Simulation summary

PBEsol predicts that RbInP(010) in C2/m (8.3 Å thin film) has a surface energy of 0.50 J/m^2.
HSE06 predicts that the (100) surface of La3Cu in Imm2 (3.6 Å film) (remark: doubtful: it includes the strain energy of another functional's geometry) has a surface energy of 0.89 J/m^2.
PBEsol predicts that the (100) surface of RhCo8 in I4/mmm (3.7 Å film) has a surface energy of 2.83 J/m^2.
r2SCAN gives AuAg3(010) in C2/m (4.3 Å thin film) a surface energy of 1.08 J/m^2.
HSE06 gives Cd3Zn2S2Se3(11-20) in R3m (6.1 Å thin film) a surface energy of 0.34 J/m^2.
LDA predicts that Tl2HSBr(100) in P21/m (18.0 Å thin film) (remark: doubtful: it includes the strain energy of another functional's geometry) has a surface energy of 0.30 J/m^2.
r²SCAN+D3(BJ) predicts that InAlBSb3(010) in Imm2 (6.2 Å thin film) has a surface energy of 0.70 J/m^2.
PET-OMat-S (machine-learned potential) gives Fe3Ni(0001) in R-3m (5.7 Å thin film) a surface energy of 2.50 J/m^2.
r2SCAN gives Mg3Ir2Cu(100) in Cmmm (6.4 Å thin film) a surface energy of 1.67 J/m^2.
PBEsol gives the (001) surface of Ta in Im-3m (8.2 Å film) a surface energy of 2.77 J/m^2. Measurements on Ta (Im-3m) find a mean surface energy of 2.5 J/m² (solid-vapor, at the melting point).
r2SCAN gives KZn4P3(11-20) in R-3m (10.0 Å thin film) a surface energy of 0.55 J/m^2.
LDA predicts that Ga6PAs5(100) in C2 (17.9 Å thin film) (remark: doubtful: it includes the strain energy of another functional's geometry) has a surface energy of 0.81 J/m^2.
HISS gives Ti3Zn2O(001) in P4132 (6.7 Å thin film) (remark: doubtful: it includes the strain energy of another functional's geometry) a surface energy of 2.04 J/m^2.
r2SCAN gives CsLiI2(100) in P4/nmm (11.0 Å thin film) a surface energy of 0.13 J/m^2.
PET-MAD-S 1.6 (machine-learned potential) predicts that InSbSnS(11-20) in R3m (7.1 Å thin film) has a surface energy of 0.21 J/m^2.
vdW-DF3-opt2 predicts that Nb2O3(10-11) in R-3 (12.5 Å thin film) (remark: doubtful: it includes the strain energy of another functional's geometry) has a surface energy of 1.00 J/m^2.